DFT results

PBEsol0 run on rhombohedral ordered Sn1.5Ge1.5N4 (R-3m, No. 166), neutral Va_Ge (6-fold site), supercell of 28 atoms finished: calculated width of the largest electronic gap close to E_F = 0.322 eV, calculated energy gap between occupied and unoccupied states = 0.000 eV, total spin magnetic moment of the cell = 4 μB, largest on-site spin moment = 0.450 μB
GGA-PBEsol run on OsO2 (P42/mnm) finished: a = 4.471 Å, c-axis lattice parameter = 3.193 Å; vs experiment: a = 4.51, c = 3.19 Å (tetragonal)
GGA-PBEsol run on (100) monoclinic MoTiGe2Si2 surface (C2, No. 5), d_slab = 8.4 Å finished: γ_surf = 1.76 J/m²
GGA-PBE run on tetragonal Co2IrTa (P4/mmm, No. 123), Ti_Ta, 12.5% Ti substitution finished: D(E) averaged from about 0.4 eV below to about 0.4 eV above E_F = 0.849 states/eV per atom